First-principles data

formula  space group  functional  result
SrLaGa3  Cmcm  r2SCAN meta-GGA  C_abs/V of a small sphere in water (400–700 nm) 17 μm²/μm³; C_abs/V of a small sphere in water (700–1350 nm) 6.0 μm²/μm³
K2SrInAs2  Pmc21  r2SCAN+rVV10  reflectance at 450 nm 30 %; reflectance at 550 nm 33 %; reflectance at 633 nm 29 %; reflectance at 650 nm 28 %
Na₂LiSrBr₅  Cmc2₁, No. 36  r2SCAN+rVV10  closest Li–Br contact distance 2.42 Å; closest Na–Br contact distance 2.89 Å; closest Sr–Br contact distance 3.01 Å
C₁₃H₁₉N₅O₃  P1̄, No. 2  r2SCAN+rVV10  N 2p PDOS per atom integrated over occupied states 3.5; occupied N 2p band center relative to the valence band maximum -4.54 eV
Ba2PtZn6  P-3m1  r2SCAN meta-GGA  reflectance at 450 nm 59 %; reflectance at 550 nm 64 %; reflectance at 633 nm 63 %; reflectance at 650 nm 64 %
BaSrSn  Pnma  r2SCAN meta-GGA  Ba 5p PDOS per atom integrated over occupied states 6.0; occupied Ba 5p band center relative to the valence band maximum -14.20 eV; Sn 5s PDOS per atom integrated over occupied states 1.7; occupied Sn 5s band center relative to the valence band maximum -6.33 eV; Sn 5p PDOS per atom integrated over occupied states 4.5; occupied Sn 5p band center relative to the valence band maximum -0.89 eV
YCoH₄  Cmcm, No. 63  HSE06 hybrid DFT  theoretical band gap Eg 1.2 eV
ZrTi2Rh4As4  Pm  r2SCAN meta-GGA  formation energy per atom -0.9 eV atom⁻¹